According to rev-vdW-DF2, the band of the N-C stretch of CH3 bonded to N (mixed with the N-C stretch of CH2 bonded to C and N; the higher in wavenumber of 2 such; one mode per cell) at the reacting site before the step O-H* + O-Hf(NEtMe)3* → (O)2Hf(NEtMe)2* + HNEtMe (earlier: Hf(NEtMe)4 binds at O-H and loses NEtMe as HNEtMe) on amorphous SiO$_{2}$ surface carrying 4.1 × 10¹⁴ OH/cm² (simulation cell of 1.5 nm²) (remark: such values missed their lab check in r2SCAN+rVV10; one small patch, and a learned potential made the glass) has a harmonic wavenumber of 1104 cm-1.

At the rev-vdW-DF2 level, the band of the bend of OH bonded to Ga and In (the highest in wavenumber of 3 such; one mode per cell) at the reacting site before the step O-H* + O-SiH2(NEt2)* → (O)2SiH2* + HNEt2 (earlier: SiH2(NEt2)2 binds at O-H and loses NEt2 as HNEt2) on amorphous InGaZnO$_{4}$ surface carrying 6.9 × 10¹⁴ OH/cm² (simulation cell of 1.2 nm²) (remark: such values missed their lab check in r2SCAN+rVV10; one small patch, and a learned potential made the glass) shows a harmonic wavenumber of 1140 cm-1.